Task: estimate the PBEsol on rescaled r²SCAN geometries result for a free-standing 0.68 nm thick (112) film of NbAs (I41md) (6 atomic layers, unlike faces with the top one Nb-terminated, with 3.2 N atoms/nm² adsorbed in an ordered layer on the top face, 300 K, current along [1-10]) (remark: not checked against measurements; functionals differ widely on its moments).
Answer: ballistic conductance normalised to width 1.75 G₀/nm, specific ballistic conductance Gb/A 0.202 ×10¹⁵ S/m², ballistic conductance per unit area relative to bulk 3.28, (σ/τ)/(σ/τ)_bulk at equal constant τ 0.846 and fraction of the adsorbate-free film's ballistic conductance along the same lattice direction 0.493

Task: estimate the DFT-HSE06 result for an interfacial In dangling bond backed by two P and one O, with H added, in Al2O3 on In-terminated InP(001) (depth 0.3 Å in InP from interface 2, between its lower cation-terminated (001) face and Al2O3) (remark: one site in one model; a lower structure may be missing; a form with H as a separate proton is probably lower; not checked against measurements).
Answer: E_bind of H (isolated-atom reference, positive = stable against loss of the atom), same charge 0 with and without the atom 2.66 eV

Task: estimate the BEEF-vdW on rev-vdW-DF2 geometries result for an ordered monolayer of the thiol C12H23F3S (R-SH → RS* + ½ H2, R = 12,12,12-trifluorododecyl) on clean Ta(110) (3.72 molecules per square nanometre, with 2 in the computational cell) (remark: not checked against measurements).
Answer: ΔE_rxn per molecule (vs uncoated surface + gas, negative if favourable) -3.42 eV and φ (uncoated substrate) 5.01 eV

Task: estimate the DFT-r2SCAN result for interstitial Cu next to a substitutional Sn dopant in Si-I (spin magnetic moments of 0 and 1 μB in charge states +1 and 0, respectively) (remark: depends on the cell's size; such values missed their lab check).
Answer: emission FWHM at 0 K for electron capture in charge state +1 0.04 eV and PL FWHM (0 K, hole capture, initial charge 0) 0.04 eV

Q: What does DFT-r2SCAN give for La incorporated on the Zr sublattice next to C incorporated on the O sublattice in ordered Hf0.5Zr0.5O2 (Pc) (ordered alloy, ground-state structure in each charge state) (remark: not checked against measurements)?
A: The minimum eigenvalue of the elastic dipole tensor P(q = -1), electron chemical potential at the VBM (positive for a defect that expands the host) is 13.7 eV, the intermediate principal value of the force dipole tensor (elastic dipole, positive for dilation of the crystal) in the -1 charge state, EF at the valence band top is 19.4 eV and the largest principal value of the elastic dipole tensor in charge state -1 with the Fermi level at the VBM (positive for lattice expansion) is 31.8 eV.

Q: What does DD-PBE0 on HSE06 geometries give for Mg incorporated on the Hf sublattice next to C incorporated on the O sublattice in ferroelectric orthorhombic HfO2 (charge +1, spin 1/2, on the O site with 3 Hf at a mean 2.10 Å, about C1 symmetry, nucleus: C with 2 O at 1.39 to 1.41 Å, 1 Mg at 2.22 Å and 1 Hf at 2.26 Å, part of the defect and with the most spin) (remark: the electron may be partly the host's own)?
A: The isotropic ¹³C hyperfine coupling constant is 70.6 MHz, the axial component b of the carbon-13 hyperfine tensor (A∥ = a + 2b) is 62.0 MHz and the Voronoi spin population of the atom is 0.572 electrons.

Q: What does DFT-r2SCAN give for a hydroxyl's O at interstitial H (charge -1; with two electrons trapped on metals) in amorphous InGaZnO_x (In/Ga/Zn molar ratio 1/1/2) (remark: such values missed their lab check; a learned potential made the glass; most sites may ionize in a larger cell; some sites aren't minima in HSE06; most sites include a lasting rearrangement of the glass; most sites are probably less stable than at charge +1)?
A: The mean abs(C_Q) of ¹⁷O over 33 sites is 5.43 MHz, the min abs(C_Q) of ¹⁷O over 33 sites is 2.83 MHz, the highest absolute value of C_Q(¹⁷O) across 33 sites is 7.17 MHz, the spread (1 s.d.) in the absolute value of the nuclear quadrupole coupling constant C_Q of ¹⁷O among 33 sites is 1.03 MHz, the average absolute ¹⁷O quadrupole coupling constant C_Q for the 3 sites where O is bonded to 1 Ga and 1 Zn is 5.79 MHz and the average absolute ¹⁷O quadrupole coupling constant C_Q for the 3 sites where O is bonded to 2 In and 1 Ga is 4.85 MHz.

Q: What does DFT-r2SCAN give for F incorporated on the N sublattice next to Ca incorporated on the Ga sublattice in alpha-GaN (charge +1, Cs symmetry, atom: the defect's F, with 3 Ga and 1 Ca as neighbours)?
A: The on-site force constant along the stiffest axis (all other atoms fixed) is 9.23 eV/Å², the self-force constant along the middle principal axis with the rest of the lattice frozen is 5.03 eV/Å² and the minimum principal value of the onsite force-constant tensor Φii (all other atoms clamped) is 3.74 eV/Å².

Task: estimate the rev-vdW-DF2 result for the F adatom on the Si-terminated IrSi(011) surface (axes b < a < c, the most weakly bound atom of an adsorbed layer of 5.1 F atoms/nm² (4 per cell), with the others left on the surface, most stable site).
Answer: lowest of the three vibrational frequencies of F (host atoms fixed) 24 cm⁻¹, F vibrational frequency (second highest of three modes, frozen lattice) 104 cm⁻¹ and frozen-host frequency of the hardest of the three vibrational modes of the fluorine atom 642 cm⁻¹

Task: estimate the ωB97X-D3(BJ) result for the transition state of the gas-phase ligand exchange Mo(CH2CHCH2)Cp(CO)2 + GeH4 → MoHCp(CO)2 + GeH3CH2CHCH2 (step 1 of the 2-step singlet mechanism).
Answer: abs(ν_imag) 99 cm⁻¹ and Hirshfeld group charge Q of the atoms originating from the first reactant -0.03 e

Q: What does LAK on r²SCAN geometries give for an In atom (bonded to 5 O; 3.56 Å from the defect) at interstitial H (charge -1; as H on metal; nearest metals In at 1.8 Å, In at 1.9 Å, Zn at 2.2 Å, Zn at 3.5 Å and In at 3.5 Å) in amorphous In-Zn mixed oxide with a molar In-to-Zn ratio of 5:1 (remark: such values missed their lab check, which had only other elements; a learned potential made the glass; usually not the lowest form at this charge)?
A: The ¹¹⁵In quadrupole coupling C_Q (eQV_zz/h) is -239 MHz.

Task: estimate the LAK on r²SCAN geometries result for a Ga atom (bonded to 4 O; 3.22 Å from the defect) at an O vacancy with one H 2.3 Å away (charge -1; as H on metal; the missing O was bonded to 2 In and 1 Ga; the metals nearest to the vacant site are Ga at 1.4 Å, In at 1.8 Å, In at 2.2 Å, Ga at 3.3 Å and Zn at 3.5 Å) in non-crystalline InGaZnO4 formed by cooling at 3 kelvin per picosecond (remark: such values missed their lab check; a learned potential made the glass; metals trap two of the electrons, and in HSE06 such forms are almost never as stable as charge +1; the sign means little, as η is near 1).
Answer: nuclear quadrupole coupling constant C_Q of ⁷¹Ga 15.1 MHz

Q: What does LC-ωPBE-D3(BJ)/SMD//B3LYP-D4 give for the aqueous cleavage of the Si-P bond of SiF3-PH2 (a cluster model of phosphorus-doped silicon) by HF (3 further explicit waters, etchant at 1 mol/L, associative path) (remark: this method missed its lab check)?
A: The Gibbs free energy barrier at 25 °C (largest rise from the reactants or any preceding minimum) is 37.7 kJ mol⁻¹ and the log10 of the Eyring rate constant per bond (s⁻¹) at 25 °C and 1 M etchant is 6.2.

Task: estimate the HSE06 on r²SCAN+rVV10 geometries result for AlN, layered hexagonal, buckling suppressed by constraint, Y dopant on 8.33% of cation sites (in-plane lattice fixed to that of wurtzite (0001) at +1% biaxial strain, one Al44Y4N48 special quasirandom structure) (remark: not checked against measurements).
Answer: relative energy with respect to the wurtzite film 331.4 meV per formula unit

Task: estimate the B3LYP-D4/C-PCM result for the third transition state in the aqueous cleavage of the In-O bond of In(OH)2(H2O)-OSi(OH)3 (a cluster model of a silicate of In) by H3PO4 (3 further explicit waters, etchant at 1 mol/L, a path on which the metal first binds the new group; at this point: In-O breaks).
Answer: In–O distance to the leaving group 2.552 Å and magnitude of the unstable-mode frequency 32 cm⁻¹

Q: What does ωB97M-V/C-PCM//B3LYP-D4 give for Ge-Si bond oxidation in an aqueous medium with H2O2 as the oxidizing agent (SiGe represented by a Ge(OH)F2-SiH3 cluster) (multistep oxidation in 1 M etchant with 3 extra explicit solvent waters) (remark: this method missed its lab check)?
A: The ΔG of the reactant complex vs. separated reactants (25 °C) is 12.6 kJ mol⁻¹, the Gibbs energy of the first intermediate relative to the separated reactants (with the bond broken and nothing in its place, 25 °C) is -30.7 kJ/mol, the Gibbs energy of the second reaction intermediate referenced to the infinitely separated reactants (after bond scission, with no group in its place, 25 °C) is -46.8 kJ mol⁻¹, the Gibbs energy of the third transition state relative to the separated reactants (Si-O forms, Si-O breaks and 2 H transfers, 25 °C) is 24.0 kJ/mol, the ΔG_IM3 relative to the separated reactants, broken bond left unreplaced, 25 °C is -32.5 kJ mol⁻¹ and the ΔG_TS4 relative to the sum of the isolated reactants (transfer of 2 H, T = 25 °C) is -26.5 kJ mol⁻¹.

Q: What does DFT-HSE06 give for Fe incorporated on the Zr sublattice in monoclinic ZrO2 (P2_1/c) (spin magnetic moments of 5 and 4 μB in charge states -1 and -2, respectively) (remark: the host also self-traps holes; such energies were too low in their lab check)?
A: The vertical photoluminescence energy for hole capture at charge -2 is 2.50 eV and the Franck-Condon photoionization energy for hole release from charge -1 is 4.37 eV.

Q: What does r²SCAN+rVV10 give for wurtzite AlN co-doped with Mg (8.33% of cation sites) and Si (8.33% of cation sites) ((0001) film, +2% biaxial strain, Al40Mg4Si4N48 SQS cell, homogeneous polarization switching via the h-BN-like structure)?
A: The transition-state cell volume normalised by the number of cation sites is 18.71 Å^3, the axial ratio c/a at the transition state is 1.354 and the calculated Eg (at the transition state) is 3.78 eV.

Task: estimate the HSE06 on r²SCAN geometries result for an O atom (bonded to 4 In at 2.10 to 2.53 Å) in In2O3 in the amorphous state (quenched sample no. 6, free of defects) (remark: such values missed their lab check; a learned potential made the glass).
Answer: C_Q (e²qQ/h) of ¹⁷O 1.31 MHz

Task: estimate the DFT-r2SCAN result for diffusion of the pair of substitutional Co and a vacancy on Si sites in bulk C54 TiSi2 (remark: not checked against measurements).
Answer: migration activation energy 0.81 eV

Task: estimate the DFT-r2SCAN result for a Zn atom (bonded to 5 O; to 4 O without the defect; 3.67 Å from the defect) at interstitial H (charge -1; as H on metal; nearest metals In at 1.8 Å, Ga at 1.9 Å, In at 2.5 Å, Zn at 2.6 Å and In at 3.2 Å) in amorphous InGaZnO_x (In/Ga/Zn molar ratio 2/3/1) (remark: such values missed their lab check; a learned potential made the glass; usually not the lowest form at this charge).
Answer: ⁶⁷Zn C_Q 19.3 MHz and electric field gradient asymmetry parameter 0.37

Task: estimate the RPBE//rev-vdW-DF2 result for the reaction Ru(EtCp)2(g) + 31/3 O3(g) → Ru(s) + 14 CO2(g) + 6 H2(g) + 3 H2O(g) (remark: this method missed its lab check, putting depositions too far uphill).
Answer: reaction energy from total electronic energies -76.21 eV, reaction Gibbs energy at 200 °C with all gaseous species at partial pressures of 1 bar -84.11 eV, reaction Gibbs energy at 300 °C with all gaseous species at partial pressures of 1 bar -85.63 eV and reaction Gibbs energy at 400 °C with all gaseous species at partial pressures of 1 bar -87.14 eV

Q: What does ωB97X-D3(BJ) give for the reactant complex of the gas-phase oxidative addition Ir(C2H4)(acac) + HI → IrH(C2H4)(acac)I (singlet; acac: acetylacetonate)?
A: The entropy difference ΔS vs. free reactants (298 K, 1 bar) is -143.5 J/(mol K) and the Hirshfeld group charge Q of the atoms originating from the first reactant is -0.24 e.

Task: estimate the HSE06 ΔSCF on r²SCAN+rVV10 geometries result for a surface Cu atom (bonded to 2 O; 0.7 Å below the adsorbate-free surface's top heavy atom) beside reacted GaMe3 (split into C2H6Ga (on O) and CH3O (with O from the slab, with no bond to the surface)) on clean Cu2O(111) (θ = 0.81 nm⁻²) (remark: its lab check passed, but had no case like this; another termination may be more stable; the surface is metastable, as it has a lower form; includes a rearrangement of the slab; its calibration, in a metal, may not carry over; other products may be lower; less sure for a transition metal in a compound).
Answer: Cu 2p3/2 binding energy (referenced to the vacuum level of the adsorbate-free surface, calibrated to one measured line) 937.69 eV